Computed values

## Ca4Ag4Te4I3Cl (Cm)
r2SCAN+D3(BJ) results
remark: doubtful: the cell and its end members may not have kept one structure
energy of mixing from CaAgTeI and CaAgTeCl in the R-3m structure: 8.166 meV/atom